First-principles data

Ni3In2Sb [P-6m2] by r2SCAN => decomposition energy ΔE$_d$ (compound minus competing phases) 8 meV per atom, total density of states (TDOS) at E$_F$ 0.35 per eV per atom
tetragonal Nb$_5$O$_{16}$Ru$_3$ [P$\bar{4}$2$_1$m] by r2SCAN => decomposition energy ΔE$_d$ (compound minus competing phases) 25 meV per atom, total density of states (TDOS) at E$_F$ 0.21 per eV per atom
cubic Bi$_3$O$_{12}$Sb$_5$ [I$\bar{4}$3m] by r2SCAN+rVV10 (remark: with spin-orbit coupling) => decomposition energy ΔE$_d$ (compound minus competing phases) 61 meV per atom
cubic Cu$_6$NaO$_8$ [Fm$\bar{3}$m] by r2SCAN => decomposition energy ΔE$_d$ (compound minus competing phases) 72 meV per atom, total density of states (TDOS) at E$_F$ 0.21 per eV per atom
trigonal S$_7$Se$_2$ [P3$_1$] by r2SCAN+rVV10 => decomposition energy ΔE$_d$ (compound minus competing phases) 38 meV per atom
KZr10O2N9 [P-3m1] by r2SCAN => decomposition energy ΔE$_d$ (compound minus competing phases) 32 meV per atom, total density of states (TDOS) at E$_F$ 0.18 per eV per atom
Mg31Zn8RuO40 [P4/m] by r2SCAN => decomposition energy ΔE$_d$ (compound minus competing phases) 39 meV per atom, cohesive energy E$_c$ 4.92 eV atom⁻¹
rhombohedral In$_3$Mn$_3$O$_{12}$SbTi [R3] by r2SCAN+U => decomposition energy ΔE$_d$ (compound minus competing phases) 21 meV per atom
cubic Al$_3$Co$_4$Fe [Im$\bar{3}$m] by r2SCAN => decomposition energy ΔE$_d$ (compound minus competing phases) 36 meV per atom, total density of states (TDOS) at E$_F$ 0.37 per eV per atom
orthorhombic AcBaNO$_3$Si [Pnma] by r2SCAN => decomposition energy ΔE$_d$ (compound minus competing phases) 9 meV per atom
rhombohedral InScTe$_2$ [R$\bar{3}$m] by r2SCAN => decomposition energy ΔE$_d$ (compound minus competing phases) 25 meV per atom, total density of states (TDOS) at E$_F$ 0.10 per eV per atom
GdGe39SbTe8Se31 [P1] by r2SCAN => decomposition energy ΔE$_d$ (compound minus competing phases) 84 meV per atom